{"formula": "a-SiO2 at a surface coverage of 4.1 OH/nm²", "case": "reaction O-H* + O-Zr(NEt2)3* → (O)2Zr(NEt2)2* + HNEt2 (later ligand exchange; following O-H* + Zr(NEt2)4 → O-Zr(NEt2)3* + HNEt2; the grafted Zr is bonded to one O of the surface), 1.45 nm² cell", "xc": "HSE06-D3(BJ)//r2SCAN+rVV10 with a ωB97M-V cluster correction", "remark": "r2SCAN+rVV10 missed its lab check on barriers; may be largely strain; one patch of a glass that a learned potential made", "activation barrier [eV]": 0.20, "reverse barrier (from the adsorbed products) [eV]": 0.85, "overall barrier (largest rise from any state to a later one, desorption included) [eV]": 0.50}
{"formula": "otherwise clean AlSb(110) surface", "case": "reaction Cl* + H* → HCl(g) (recombinative desorption) at two top atoms that face each other across a trough (Al-Cl and Sb-H), 1.61 nm² cell", "xc": "ωB97M-V//r2SCAN+rVV10", "remark": "r2SCAN+rVV10 missed its lab check on barriers; a lower path may exist; no saddle was found", "activation barrier [eV]": 1.39}
{"formula": "bare ZnS(110) (zinc-blende phase)", "case": "etch step CH3Cl(g) → CH3 (on 1 S) + Cl (on 1 Zn) (CH3Cl breaking its C-Cl bond), 1.22 nm² cell", "xc": "RPBE//r2SCAN+rVV10", "remark": "not checked against measurements", "activation barrier (from the adsorbed state) [eV]": 1.12, "transition-state energy (relative to the separated reactants) [eV]": 1.17, "reverse barrier [eV]": 1.07, "overall barrier (largest rise from any state to a later one) [eV]": 1.17}
{"formula": "(111)-oriented CaF2 surface", "case": "ligand transfer F* + TiCl4 → Cl* + TiFCl3, which hands Cl to a top Ca atom (originally bonded to 7 F), 1.52 nm² cell", "xc": "ωB97M-V//r2SCAN+rVV10", "remark": "r2SCAN+rVV10 missed its lab check on barriers; a higher saddle may lie on the way", "activation barrier (from the adsorbed state) [eV]": 0.63, "transition-state energy (relative to the separated reactants) [eV]": -0.45, "reverse barrier (from the adsorbed products) [eV]": 1.05}
{"formula": "β-Si3N4(10-10) surface with 4.5 NH2/nm² and 4.5 NH/nm²", "case": "reaction N-H* + WF6 → N-WF5* + HF (first ligand exchange), 1.32 nm² cell", "xc": "HSE06-D3(BJ)//r2SCAN+rVV10 with a ωB97M-V cluster correction", "remark": "r2SCAN+rVV10 missed its lab check on barriers; other bonds change too", "activation barrier (from the adsorbed state) [eV]": 1.03, "transition-state energy (relative to the separated reactants) [eV]": -0.24, "reverse barrier (from the adsorbed products) [eV]": 1.28, "overall barrier (largest rise from any state to a later one, desorption included) [eV]": 1.03}
{"formula": "bare TiN(100) facet", "case": "reaction ZrCp(NMe2)3 → Zr(C5H5)(NMe2)2* + NMe2* (dissociative adsorption), 1.16 nm² cell", "xc": "rev-vdW-DF2//r2SCAN+rVV10", "remark": "r2SCAN+rVV10 missed its lab check on barriers; a structure isn't fully relaxed; crowded by its periodic images; its electronic state is in doubt", "activation barrier (from the adsorbed state) [eV]": 0.81, "transition-state energy (relative to the separated reactants) [eV]": -1.13, "reverse barrier [eV]": 1.25, "overall barrier (largest rise from any state to a later one) [eV]": 0.81}
{"formula": "Ti(0001) with 0.8×10¹⁴ I/cm² on its terrace", "case": "etch step *TiI3 + *I → TiI4(g) (the Ti is an adatom, and takes I from the terrace), 1.19 nm² cell", "xc": "r2SCAN+rVV10", "remark": "not checked against measurements; r2SCAN+rVV10's magnetism here may be an artefact", "activation barrier [eV]": 0.43, "reverse barrier (from the adsorbed products) [eV]": 0.08, "overall barrier (largest rise from any state to a later one, desorption included) [eV]": 6.74}
{"formula": "(10-14)-oriented MgCl2 surface", "case": "ligand transfer Cl* + Ga(CH3)3 → CH3* + GaCl(CH3)2, which hands CH3 to a top Mg atom (originally bonded to 5 Cl), 1.56 nm² cell", "xc": "rev-vdW-DF2//r2SCAN+rVV10", "remark": "r2SCAN+rVV10 missed its lab check on barriers; no saddle was found", "activation barrier (from the adsorbed state) [eV]": 1.71, "overall barrier (largest rise from any state to a later one, desorption included) [eV]": 1.71}
{"formula": "otherwise clean Ge(001)-2×1 with its in-plane lattice constant strained by +1.5%", "case": "reaction PH2* → PH* + H* (decomposition of an adsorbed fragment; the group's H moves to a surface Ge atom that is two bonds from its site, and its P atom bonds to a surface Ge atom that is two bonds from its site) at the two atoms of one dimer (Ge-PH2 and Ge-H), 2.64 nm² cell", "xc": "rev-vdW-DF2//r2SCAN+rVV10", "remark": "r2SCAN+rVV10 missed its lab check on barriers; a state with two lone dangling bonds may have a lower, spin-polarized form; a structure isn't fully relaxed; its electronic state is in doubt; the path was followed in a higher electronic state", "activation barrier [eV]": 1.42, "reverse barrier [eV]": 0.74}
{"formula": "fluorinated monoclinic ZrO2(001), with 7.5 bridging F per nm²", "case": "etch step *ZrF2 + *O + HF(g) + HF(g) → *ZrF2-F + *O-H + HF(g) (HF splitting its H-F bond over ZrF2 and O, with a second HF as the proton's relay), 1.07 nm² cell", "xc": "r2SCAN+rVV10", "remark": "not checked against measurements; no saddle was found; the barrier from the intact adsorbed state is unknown", "activation barrier (from the start of the path) [eV]": 0.00, "overall barrier (largest rise from any state to a later one, desorption included) [eV]": 0.62}
{"formula": "a-WO3", "case": "reaction W-O + H2S → W-SH + H-O of one molecule with one W-O bond, at the bond with the lowest transition state found", "xc": "PBE0-D3(BJ) on r2SCAN+rVV10 geometries", "remark": "barely checked against measurements; a learned potential made the glass; its cells are open ones, with large voids; probably about 0.2 eV too low, to judge by coupled cluster on molecules; the search is unsure in glasses with a metal; the attacked bond doesn't fully break; includes the molecule's move from another atom, where it may react more easily", "activation barrier (from the molecule's lowest state beside the bond) [eV]": 0.59}
{"formula": "otherwise clean AlAs(110)", "case": "reaction SH* → S* + H* (decomposition of an adsorbed fragment; the group's H moves to a surface As atom that is three or more bonds from its site, and its S atom bonds to a surface Al atom that is two bonds from its site) at two bonded surface atoms (Al-SH and As-H), 1.36 nm² cell", "xc": "RPBE//r2SCAN+rVV10", "remark": "r2SCAN+rVV10 missed its lab check on barriers; the products lie above the transition state; the saddle covers only part of the step", "activation barrier [eV]": 0.56}
{"formula": "AlN(0001), θ(F) = 0.75 ML with respect to top Al", "case": "etch step *AlF + HF(g) → *AlF-F + H (on 1 N) (HF splitting its H-F bond), at a site with one Al that starts bonded to F at 1.67, N at 1.91, N at 1.93 and N at 1.93 Å, 1.00 nm² cell", "xc": "rev-vdW-DF2//r2SCAN+rVV10", "remark": "not checked against measurements; a higher saddle may lie on the way; the polar slab has an unscreened field; the saddle covers only a later part of the step", "activation barrier (from the adsorbed state) [eV]": 1.15, "transition-state energy (relative to the separated reactants) [eV]": -0.15}
{"formula": "OH-Si(111) (every atop Si site bearing one OH)", "case": "etch step (*Si)3Si(OH) + HF(g) + H2O(g) → (*Si)3SiF + H2O(g) + H2O(g) (HF replacing OH, with H2O as the proton's relay), 1.15 nm² cell", "xc": "HSE06-D3(BJ)//r2SCAN+rVV10 with a ωB97M-V cluster correction", "remark": "r2SCAN+rVV10 missed its lab check on barriers; a higher saddle may lie on the way", "activation barrier (from the adsorbed state) [eV]": 0.91, "transition-state energy (relative to the separated reactants) [eV]": -0.62, "reverse barrier (from the adsorbed products) [eV]": 0.78, "overall barrier (largest rise from any state to a later one, desorption included) [eV]": 1.23}
{"formula": "amorphous Nb2O5", "case": "reaction Nb-O + CH3OH → Nb-OCH3 + H-O of one molecule with one Nb-O bond, at one 2.15 Å bond picked as typical, with the attacked Nb bonded to 6 O, and the leaving O to 3 Nb at angles of 118° and 131° to the bond", "xc": "r2SCAN on r2SCAN+rVV10 geometries", "remark": "barely checked against measurements; a learned potential made the glass; other bonds change too; probably about 0.2 eV too low, to judge by coupled cluster on molecules; the search is unsure in glasses with a metal; includes the molecule's move from another atom, where it may react more easily; the attacked bond doesn't fully break", "activation barrier (from the molecule's lowest state beside the bond) [eV]": 1.44}
{"formula": "adsorbate-free (1-102) surface of alpha-phase Al2O3", "case": "etch step SF4(g) → F (on 1 Al) + SF3 (on 1 O) (SF4 breaking its S-F bond), 1.22 nm² cell", "xc": "r2SCAN+rVV10", "remark": "not checked against measurements; no saddle was found", "activation barrier (from the start of the path) [eV]": 0.00}
{"formula": "hydroxylated (010) surface of β-Ga2O3 with terminal and bridging OH densities of 5.8 and 5.8 nm⁻², respectively", "case": "reaction O-GaCl2* + H2O → O-GaCl(OH)* + HCl (co-reactant's ligand exchange; following O-H* + GaCl3 → O-GaCl2* + HCl; the grafted Ga is bonded to one O and two OH of the surface), 1.37 nm² cell", "xc": "HSE06-D3(BJ)//r2SCAN+rVV10", "remark": "r2SCAN+rVV10 missed its lab check on barriers; the barrier may be largely the molecule's release from another site; the saddle may be that of another motion", "activation barrier (from the adsorbed state) [eV]": 1.25, "transition-state energy (relative to the separated reactants) [eV]": 0.46, "reverse barrier (from the adsorbed products) [eV]": 0.56}
{"formula": "hydroxylated m-HfO2(-111) (2.3 terminal OH nm⁻², 2.3 bridging OH nm⁻²)", "case": "reaction Fe(CO)5 → Fe(CO)4* + CO (neutral ligand's displacement), 1.31 nm² cell", "xc": "r2SCAN+rVV10", "remark": "not checked against measurements", "activation barrier (from the adsorbed state) [eV]": 1.37, "transition-state energy (relative to the separated reactants) [eV]": 0.44, "reverse barrier (from the adsorbed products) [eV]": 0.59, "overall barrier (largest rise from any state to a later one, desorption included) [eV]": 1.42}
{"formula": "clean GaAs (110)", "case": "reaction AsH3(g) → AsH2* + H* (dissociative adsorption; AsH2 goes to the Ga atom and H to the Bi atom) at two bonded surface atoms (bare Ga and bare Bi), 1.35 nm² cell", "xc": "ωB97M-V//r2SCAN+rVV10", "remark": "r2SCAN+rVV10 missed its lab check on barriers", "activation barrier (from the adsorbed state) [eV]": 1.37, "transition-state energy (relative to the separated reactants) [eV]": 0.71, "reverse barrier [eV]": 0.76}
{"formula": "uncovered Cu(110) surface", "case": "reaction H2 → H* + H* (dissociative adsorption), 1.08 nm² cell", "xc": "r2SCAN+rVV10", "remark": "this method missed its lab check on barriers", "activation barrier (from the adsorbed state) [eV]": 0.45, "transition-state energy (relative to the separated reactants) [eV]": 0.28, "reverse barrier [eV]": 0.90, "overall barrier (largest rise from any state to a later one) [eV]": 0.45}
{"formula": "4H-SiC(0001), with one H on each top Si atom", "case": "etch step (*C)2Si(OH)2 + H2O(g) → (*C)Si(OH)3 + *CH (H2O breaking the Si-C back bond; once the site has reacted with 1 H2O), 0.98 nm² cell", "xc": "rev-vdW-DF2//r2SCAN+rVV10", "remark": "r2SCAN+rVV10 missed its lab check on barriers; on the hexagonally stacked one of this polytype's two terraces", "activation barrier (from the adsorbed state) [eV]": 2.26, "transition-state energy (relative to the separated reactants) [eV]": 1.87, "reverse barrier [eV]": 2.28}
{"formula": "W(110) with 0.9×10¹⁴ F/cm² on its terrace", "case": "etch step *WO + *F → WOF(g) (the W is an adatom, and takes F from the terrace), 1.13 nm² cell", "xc": "rev-vdW-DF2//r2SCAN+rVV10", "remark": "not checked against measurements; a higher saddle may lie on the way; the saddle may be that of another motion", "activation barrier [eV]": 0.22, "reverse barrier (from the adsorbed products) [eV]": 1.15}
{"formula": "otherwise clean GaAs(001) with the β2(2×4) reconstruction", "case": "reaction PH3(g) + CH3* → PH2* + CH4(g) (exchange with a surface group; the molecule's H atom bonds to the surface group's C atom, and the rest of the molecule stays on the surface) at a surface Ga atom at the trench's edge, a neighbouring As bears H, 2.55 nm² cell", "xc": "RPBE//r2SCAN+rVV10", "remark": "not checked against measurements", "activation barrier (from the adsorbed state) [eV]": 1.34, "transition-state energy (relative to the separated reactants) [eV]": 1.23}
{"formula": "diamond(100)-(2×1):H, one H per dimer carbon atom", "case": "etch step (*C)2(*CH)CH + HCl(g) → (*C)2(*CH)CCl + H2(g) (HCl replacing H), 1.01 nm² cell", "xc": "HSE06-D3(BJ)//r2SCAN+rVV10 with a ωB97M-V cluster correction", "remark": "r2SCAN+rVV10 missed its lab check on barriers", "activation barrier (from the adsorbed state) [eV]": 3.60, "transition-state energy (relative to the separated reactants) [eV]": 3.46, "reverse barrier (from the adsorbed products) [eV]": 2.89, "overall barrier (largest rise from any state to a later one, desorption included) [eV]": 3.60}
{"formula": "a-GeSe", "case": "reaction Ge-Ge + H2S → Ge-SH + H-Ge of one molecule with one Ge-Ge bond, at one 2.72 Å bond picked as typical, with the attacked Ge bonded to 2 Se and 1 Ge, and the leaving Ge to 2 Se and 2 Ge at angles of 114°, 115° and 127° to the bond", "xc": "r2SCAN on r2SCAN+rVV10 geometries", "remark": "barely checked against measurements; a learned potential made the glass; other bonds change too; probably about 0.2 eV too low, to judge by coupled cluster on molecules", "activation barrier (from the molecule's lowest state beside the bond) [eV]": 0.29}
{"formula": "bare Rh(111)", "case": "reaction NH2* → NH* + H* (ligand's decomposition on a metal; following NH3 → NH2* + H), 0.99 nm² cell", "xc": "rev-vdW-DF2//r2SCAN+rVV10", "remark": "not checked against measurements; its electronic state is in doubt; r2SCAN+rVV10's magnetism here may be an artefact", "activation barrier [eV]": 0.94, "reverse barrier [eV]": 1.13}
{"formula": "a-In2O3", "case": "reaction In-O + NH3 → In-NH2 + H-O of one molecule with one In-O bond, at one 2.24 Å bond picked as typical, with the attacked In bonded to 6 O, and the leaving O to 4 In at angles of 99°, 100° and 103° to the bond", "xc": "PBE0-D3(BJ) on r2SCAN+rVV10 geometries", "remark": "barely checked against measurements; a learned potential made the glass; other bonds change too; probably about 0.2 eV too low, to judge by coupled cluster on molecules; the search is unsure in glasses with a metal; includes the molecule's move from another atom, where it may react more easily; the attacked bond doesn't fully break", "activation barrier (from the molecule's lowest state beside the bond) [eV]": 0.82}
{"formula": "otherwise clean InAs(110) surface", "case": "reaction H* + H* → H2(g) (recombinative desorption) at two top atoms that face each other across a trough (In-H and As-H), 1.57 nm² cell", "xc": "ωB97M-V//r2SCAN+rVV10", "remark": "r2SCAN+rVV10 missed its lab check on barriers", "activation barrier [eV]": 0.99, "reverse barrier (from the adsorbed products) [eV]": 1.43}
{"formula": "clean InN (10-10)", "case": "reaction PH3(g) → PH2* + H* (dissociative adsorption; PH2 goes to the N atom and H to the In atom) at two bonded surface atoms (bare In and bare N), 1.61 nm² cell", "xc": "r2SCAN+rVV10", "remark": "this method missed its lab check on barriers", "activation barrier (from the adsorbed state) [eV]": 0.70, "transition-state energy (relative to the separated reactants) [eV]": -0.51, "reverse barrier [eV]": 1.72}
{"formula": "amorphous HfSiO4", "case": "reaction Si-O + CH3OH → Si-OCH3 + H-O of one molecule with one Si-O bond, at one 1.59 Å bond picked for a low product, with the attacked Si bonded to 4 O, and the leaving O to 1 Si and 1 Hf at an angle of 103° to the bond", "xc": "r2SCAN+rVV10", "remark": "barely checked against measurements; a learned potential made the glass; other bonds change too; probably about 0.2 eV too low, to judge by coupled cluster on molecules; the search is unsure in glasses with a metal; includes the molecule's move from another atom, where it may react more easily; leaves out any barrier to the bond's final parting", "activation barrier (from the molecule's lowest state beside the bond) [eV]": 0.57}
{"formula": "amorphous Si2N2O terminated with 1.7 NH2, 3.4 OH and 3.4 NH groups per nm²", "case": "etch step (*NH)(*O)Si(OH)2 + H2O(g) → (*O)Si(OH)3 + *NH2 (H2O breaking the Si-N back bond, with a neighbouring group of the surface as the proton's relay; once the site has reacted with 1 H2O), at the Si that starts bonded to O at 1.62, O at 1.63, O at 1.66 and N at 1.71 Å, whose 1.71 Å bond breaks, 1.18 nm² cell", "xc": "HSE06-D3(BJ)//r2SCAN+rVV10", "remark": "r2SCAN+rVV10 missed its lab check on barriers; its edge-sharing tetrahedra may be unusually reactive; one patch of a glass that a learned potential made; one site of one small amorphous model; the surface is metastable, as it has a lower form", "activation barrier (from the adsorbed state) [eV]": 2.42, "transition-state energy (relative to the separated reactants) [eV]": 1.69, "reverse barrier [eV]": 0.70}
{"formula": "bare cubic TaN(100), distorted", "case": "etch step ClF3(g) → Cl (on 1 Ta) + 3 F (each on 1 Ta) (ClF3 breaking its Cl-F bond), 1.54 nm² cell", "xc": "r2SCAN+rVV10", "remark": "not checked against measurements; no saddle was found; the ideal slab's distortion is peculiar to this cell", "activation barrier (from the start of the path) [eV]": 0.00}